Calculated properties

An Al atom (bonded to 3 N, and to Si of the surface) of intact adsorbed Al(NMe2)3 on adsorbate-free Si(100) with buckled Si-Si dimers in a p(2×2) arrangement (θ = 0.85 nm⁻²) was studied in r2SCAN on r2SCAN+rVV10 geometries, where its Al Bader charge (ground state) equals 2.26 e, its Bader charge on core-ionised Al, counting the hole's positive charge equals 1.71 e and its ΔN_Bader of the adsorbate (core-hole state minus ground state, overestimates charge transfer) equals 1.10.